First-principles data

| formula | system | functional | remark | segregation energy at the most stable site, relative to the most stable site in bulk Ru (negative = bound) [eV] |
|---|---|---|---|---|
| O at the Σ7 (0001) twist grain boundary in hcp Ru | 0.75 solute atoms per nm² | RPBE | the same calculation in r2SCAN missed its lab check | -1.15 |